Simulation summary

- tetragonal Zr2MnRh (P4/mmm, tetragonal), (110) slab, 11.3 Å film: PBEsol net magnetic moment μ 0.2 Bohr magnetons per atom
- orthorhombic ScIrGa (Pnma, orthorhombic): r2SCAN E_f -0.9 eV atom⁻¹
- tetragonal U2Co2In (P4/mbm, tetragonal), (100) slab, 7.3 Å film: PBEsol work function 3.2 eV
- tetragonal MgSeO4 (I-4, tetragonal): HSE06 calculated widest DOS gap near the Fermi level E_F 6.335 eV, calculated HOMO-LUMO gap 6.335 eV